Calculated properties

compound  space group  system  functional  remark  surface energy [J/m²]
intermetallic Hf2TiNi  P4/mmm, No. 123  (110) facet, 8.8 Å thick  HSE  doubtful: it includes the strain energy of another functional's geometry  1.66
CaCoTeO5  C2/c, No. 15  (010) facet, 9.2 Å thick  PET-OMat-S (machine-learned potential)  -  1.51
intermetallic Mg3Y4Ru2  P2/m, No. 10  (110) facet, 10.2 Å thick  r²SCAN  -  1.24
Mg6Si2N  Fm-3m, No. 225  (111) facet, 14.6 Å thick  PET-OMat-S (machine-learned potential)  -  0.67
ordered Sc0.5Al0.5N  P3m1, No. 156  (11-20) facet, 8.3 Å thick  GGA-PBEsol  -  1.59
BaAsF  C2/m, No. 12  (010) facet, 4.5 Å thick  rev-vdW-DF2  doubtful: it includes the strain energy of another functional's geometry  0.47
TaCo4Al5  P4/mmm  (110) surface, 8.0 Å film  r²SCAN  -  2.39
cesium gold arsenide (Cs5AuAs2)  R-3m, No. 166  (11-20) facet, 15.3 Å thick  vdW-DF3-opt2  doubtful: it includes the strain energy of another functional's geometry  0.34
intermetallic Y2Al  Pnma, No. 62  (001) facet, 18.7 Å thick  GGA-PBEsol  -  1.36
PtNi5  P4/mmm  (110) surface, 3.6 Å film  r²SCAN+rVV10  doubtful: it includes the strain energy of another functional's geometry  2.65
ordered Hf0.2Zr0.8C  I4/mmm, No. 139  (110) facet, 7.0 Å thick  HISS  doubtful: it includes the strain energy of another functional's geometry  1.83
ScZrTiAl  P4/nmm  (100) surface, 8.3 Å film  r²SCAN+SOC  -  1.62
intermetallic TaNb2Al  P4/mmm, No. 123  (110) facet, 11.9 Å thick  PET-MAD-S 1.6 (machine-learned potential)  -  2.24
Pd2AsTe  P21/c, No. 14  (010) facet, 16.1 Å thick  HSE  doubtful: it includes the strain energy of another functional's geometry  0.69
indium aluminum telluride (InAlTe3)  P21/c, No. 14  (001) facet, 11.1 Å thick  r²SCAN  -  0.33
Ba2IrPdIn4  Amm2  (010) surface, 9.0 Å film  GGA-PBEsol  -  0.91